Calculated properties

[HSE06 at r2SCAN's lattice] diamond cubic silicon, C in an interstitial position paired with Ge on a lattice site, charge 0, Cs symmetry, local vibrational mode: the 2nd highest of 2, mainly a stretch of Si-C: harmonic wavenumber (64-site cell, one k-point) = 956 cm-1